Calculated properties

At the PBE+D3(BJ) level, 2H-PbI2 in P-3m1 (-3.6% biaxial strain in the (0001) plane, other dimensions held) shows a static permittivity of 15. As measured, unstrained PbI2 (P-3m1) has a static permittivity of 21 (298 K).

According to PBE, NbTaO₅ in Cm (remark: doubtful: it relaxed to a cell whose proportions differ from the given one's by over 8%) has a mean electron mass of 0.77 m_e.

At the LDA level, tetragonal ZrO₂ (uniaxial ε_[110] = +3%, ε⊥ = 0) shows an energy relative to the unstrained cell of 14.74 meV/atom and a uniaxial stress, positive in tension of 14.27 GPa.

According to rSCAN, MgZnTe2 in R-3m has a mean Fermi velocity of 4.186 10⁵ m/s.

At the SevenNet-l3i5 (machine-learned potential) level, SnGeS₃Se in P1 (-1.5% (001) biaxial strain) shows a volume of 29 Å³/atom.

At the PBE level, NbTa₂AsO₁₀ in Amm2 shows an energy of formation of -2.3 eV/atom.

According to PBE, a sheet of Al2NCl (+0.75% biaxial strain in its plane) has an energy relative to the unstrained cell of 0.571 meV/atom and a mean in-plane stress, positive in tension of 0.417 N/m.

According to PBE+D3(BJ), HfWSe₂Te₂ in P6̄m2 has a lowest optical phonon at the zone centre (negative if imaginary) of 24.02 cm⁻¹.

According to MACE-MPA-0 (machine-learned potential), Cr₄Mo₄CN₇ in P3m1 (-1% (0001) biaxial strain) has a volume of 9 Å³/atom.

According to GFN1-xTB (tight binding), TaSi3C2Ge2 in P3m1 has a density of states within about 0.2 eV of the Fermi level of 0.497 states/eV per atom.

At the PET-OMat-S (machine-learned potential) level, ordered Si₀.₅Ge₀.₁₂₅Sn₀.₃₇₅ in Cm shows a volume of 26 Å³/atom.

At the LDA level, omega-phase Ti shows a density of states within about 0.2 eV of the Fermi level of 0.990 states/eV per atom and a mean Fermi velocity of 2.332 10⁵ m/s.

At the PET-OMat-S (machine-learned potential) level, Cu₂Be in Fd3̄m shows a lowest optical phonon at the zone centre (negative if imaginary) of -104.5 cm⁻¹.

At the PBE level, C15b Ni₅Hf (at 10 gigapascals) shows a lattice constant a of 6.573 Å, a density of 11.04 g/cm³, a mean distance to the nearest neighbour of 2.446 Å and a mean distance from the Ni site to its first shell of neighbours of 2.496 Å. In the lab, Ni5Hf (fcc, F-43m) at ambient pressure shows a = 6.69 Å.

According to MEAM (force field), Ni₃Co₃Mn₂ in P4̄m2 has a shear modulus (Hill average) of 72.18 GPa, a Young's modulus (Hill average) of 191.3 GPa, an elastic constant C11 of 251.4 GPa, an elastic constant C12 of 149.6 GPa, an elastic constant C13 of 147.6 GPa and an elastic constant C33 of 250.3 GPa.

According to RPBE, Y2MnIrPb2 in P-4m2 has a volume of 25 Å³/atom.

According to PBEsol, ordered InP₀.₇₅As₀.₂₅ in Cm (+1% (001) biaxial strain) has a volume of 26 Å³/atom.

According to PBE, Au₆AgRbS₄ in Cm (uniaxial ε_[010] = +2%, ε⊥ = 0) has a hole mass (harmonic mean over directions) of 1.895 m_e, an energy relative to the unstrained cell of 4.806 meV/atom and a uniaxial stress, positive in tension of 2.787 GPa.

At the MACE-MPA-0 (machine-learned potential) level, Pb2SeTe in P4mm (-1% uniaxial strain along [001]) (remark: without LO-TO splitting) shows a top optical phonon of 98 cm-1.

At the LDA level, TiGaSb in Fdd2 (+0.75% shear strain between [001] and [010]) shows a density of states within about 0.2 eV of the Fermi level of 0.387 states/eV per atom.

According to r2SCAN0, MgCaNH in I4₁md (-0.75% (100) biaxial strain) has a calculated smallest direct gap of 3.757 eV.

According to PBEsol+U, ordered ZnS₀.₅Se₀.₅ in P4̄m2 (+2.4% strain applied along the [001] axis) has a volume of 21 Å³/atom.

According to PET-OMat-S (machine-learned potential), MnTe in Cmc2₁ (-0.75% strain applied along the [010] axis) (remark: doubtful) has an energy relative to the unstrained cell of 0.143 meV/atom and a uniaxial stress, positive in tension of -0.211 GPa.

At the PET-OMat-S (machine-learned potential) level, HfLiKN₂ in P4̄m2 shows an elastic constant C44 of 6.59 GPa and a Poisson's ratio (Hill average) of 0.319.

At the PET-OMat-S (machine-learned potential) level, AlGa₂P₃ in R3 shows a volume of 21 Å³/atom.

According to r²SCAN, CrNbO4 in Cmmm (spins alternating (010) planes) has a largest spin moment on one atom of 2.412 μB.

At the PBE level, NiPtGeSi in Pm ((010) biaxial strain, ε∥ = -1.5%, ε⊥ = 0) shows a mean distance to the nearest neighbour of 2.365 Å, a shortest distance from Pt to its first shell of neighbours of 2.427 Å and a longest distance from Pt to its first shell of neighbours of 2.926 Å.

According to r²SCAN, Hf2NbTiO8 in I-42m (remark: doubtful) has a hole mass (harmonic mean over directions) of 4.126 m_e.

At the PBEsol level, GeSi₅C₆ in P3m1 shows an energy of formation of -0.2 eV/atom.

According to PBEsol, Zn₅Mg₃S₄Se₄ in Pm (+1.5% strain applied along the [010] axis) has a longest distance from Se to its first shell of neighbours of 2.556 Å and a mean transverse strain of -0.478 %.

According to PBE, InBN2 in P3m1 has a volume of 11 Å³/atom.

At the PBE+D3(BJ) level, Al₅GaAs₆ in P3m1 (remark: doubtful: it includes the strain energy of another functional's geometry) shows an energy of formation of -0.4 eV/atom.